Simulation summary

When a surface Ir atom (bonded to 6 O; 1.2 Å below the surface's top heavy atom; one of 6 alike) of bare IrO2(110) is calculated with PBEsol ΔSCF on r²SCAN+rVV10 geometries (remark: its lab check passed, but had no case like this; the thin slab distorts; its calibration, in a metal, may not carry over), the Ir 4f7/2 XPS peak position on a Fermi-referenced binding-energy scale calibrated with one measured line is 61.71 eV.
We ran r²SCAN+rVV10 on a 3-atom Pt cluster on graphene (lowest flat-lying form) and found that its minimum Pt–Pt distance within the cluster is 2.45 Å, its distance to the nearest surface C atom is 2.08 Å, its Σq_Bader over the cluster atoms is -0.05 e, its cluster-projected net spin moment, Hirshfeld scheme is 0.1 μ_B and its cluster adhesion energy referenced to the unrelaxed gas-phase cluster in its supported shape (positive means bound) is 1.88 eV.
We ran ωB97X-D3(BJ) on gaseous W(OMe) (name: methoxotungsten) (remark: a ground state's spin is unsure) and found that its ZPE correction is 1.128 eV, its lowest harmonic vibrational frequency is 98 cm-1 and its highest harmonic frequency is 3150 cm-1.
When the Si interstitial in zinc blende boron arsenide is calculated with r²SCAN, the nearest-neighbour Si–B distance, charge state 0 is 1.89 Å and the nearest-neighbour Si–B distance, charge state -1 is 1.95 Å.
We ran GGA-PBEsol on Ni solute at the (10-11)[1-210] STGB in hcp Ru (1.52 solute atoms/nm²) (remark: the same calculation in r2SCAN missed its lab check) and found that its minimum segregation energy over all sites, relative to the most stable bulk Ru site (negative if bound) is -0.50 eV.
When Na on Si's site in 4H-SiC in P63mc (on the 2a site with 4 C neighbours at a mean 1.88 Å) is calculated with DD-RSH-CAM, the zero-phonon line (ZPL) for electron capture at q = 0 is 1.70 eV, the Franck–Condon shift for electron capture at charge 0 is 0.34 eV, the ⟨ħω⟩ (e⁻ capture, initial q = 0) is 78 meV, the Huang–Rhys factor (lower bound) for electron capture in the 0 charge state is 4.3, the classical barrier for electron capture by multiphonon emission at a center of charge 0 is 1.37 eV and the vertical emission energy for radiative electron capture by the 0 state is 1.37 eV.
When gaseous Si(NMe2)(OEt)⁺ (doublet, cation of: (dimethylamido)(ethoxo)silicon) is calculated with ωB97X-D3(BJ), the Si–N distance is 1.645 Å, the Si–O distance is 1.578 Å and the N-Si-O bond angle is 118 degrees.
We ran RPBE//rev-vdW-DF2 on CH2N* -> CH2* + N* on IrSi(011) with Si termination, in the b < a < c setting (remark: not checked against measurements) and found that its reaction energy with each species adsorbed separately is 1.09 eV.
We ran r²SCAN on an O atom (bonded to 2 In, 1 Ga and 1 Zn; 2.54 Å from the defect) at interstitial H (charge -1; as H on metal; nearest metals In at 1.8 Å, Ga at 2.2 Å, Zn at 2.3 Å, In at 3.1 Å and In at 3.3 Å) in amorphous mixed oxide of indium, gallium and zinc in the atomic proportions 3:1:2 (remark: such values missed their lab check; a learned potential made the glass; usually not the lowest form at this charge) and found that its NQCC C_Q for ¹⁷O is 3.39 MHz and its quadrupolar asymmetry is 0.51.
We ran rev-vdW-DF2 on ruthenium acetylacetonate, Ru(acac)3, on clean W(110) (coverage 0.67 per nm², reacted: split into RuC10H14O4 (on W) and C5H7O2 (on W), 2 Ru-O bonds opened) (remark: the same calculation in r2SCAN+rVV10 missed its lab check; other products may be lower) and found that its reactive chemisorption energy, gas-phase reference (negative = exothermic) is -6.63 eV.
We ran HSE on wurtzite Al0.75Sc0.25N with Be on 18.8% of the cation sites and compensating vacancies on 6.25% of the N sites (stress-free, one quasi-random Al27Sc12Be9N45 cell) and found that its basal-plane static dielectric constant at fixed strain is 9.10 and its low-frequency dielectric constant for E ∥ c, clamped cell is 13.97.
We ran ωB97M-V without VV10//ωB97X-D3(BJ) on gaseous WO (name: tungsten monoxide) (remark: not checked against measurements; a ground state's spin is unsure) and found that its mean static electronic polarisability is 9.79 Å^3.
When polar orthorhombic Hf0.5Zr0.5O2 (space group 29) with cation-site Mg at 3.12% and compensating O vacancies on 1.56% of the O sublattice (film orientation (111), biaxial strain -1%, one Zr16Hf15MgO63 SQS, switching path: uniform, polar ↔ spacer layer swap) is calculated with r²SCAN+rVV10, the mean distance moved by the anions relative to the cations is 0.560 Å and the effective charge per anion over the polarisation reversal path is -1.96 e.
We ran HSE06-D3(BJ)//r²SCAN+rVV10 on MoCl5 adsorbed on a full inhibitor layer of dichlorodimethylsilane (bound by SiMe2Cl2 + H* → SiC2H6Cl* + HCl; 3.6 per nm²) on amorphous Al2O3 surface bearing 7.2 OH groups per nm² (1.11 nm² surface unit cell) (remark: not checked against measurements; one patch of a glass that a learned potential made; the slab has a lower form) and found that its molecular adsorption energy (negative if bound) is -0.64 eV.
We ran RPBE//r²SCAN+rVV10 on the reaction SiH3Cl(g) → SiH3* + Cl* (dissociative adsorption; SiH3 goes to the Ge atom and Cl to the Si atom) at the two atoms of one dimer (bare Si and bare Ge) on otherwise H-covered Si(001) with a (2×1) reconstruction (surface cell area 2.36 nm²) (remark: r2SCAN+rVV10 missed its lab check on barriers) and found that its activation barrier relative to the adsorbed state is 0.27 eV, its saddle-point energy relative to the separated reactants is 0.34 eV, its reverse activation barrier E_a(rev) is 1.79 eV and its effective energy barrier (largest climb from any state to any later state on the path) is 0.34 eV.
We ran B3LYP-D4/C-PCM on the first transition state in the aqueous cleavage of the Si-O bond of SiF3-OB(OH)3⁻ (a cluster model of borosilicate glass) by OH⁻ (3 further explicit waters, etchant at 1 mol/L, associative path; at this point: Si-O forms and H transfer) (remark: continuum solvation is poor at so high a charge) and found that its interatomic distance r(Si-O) for the bond to the departing group is 1.562 Å, its imaginary frequency magnitude is 119 cm-1, its Si-O distance (forming bond) is 2.613 Å and its angle between the incoming and leaving groups at the reaction center is 83 degrees.